Computed values

Ge7S3Se2Te2 [Cm], neutral Se-on-Ge antisite defect (site 5 of 7), 42-atom cell, chemical potentials of the pure elements | DFT-r2SCAN (remark: doubtful: it includes the strain energy of another functional's geometry) | E_f: 0.6 eV
ordered Mg0.125Zn0.875O [C2/m], neutral O monovacancy (site 1 of 4), 48-atom cell, chemical potentials of the pure elements | DFT-HSE06 | E_f: 5.0 eV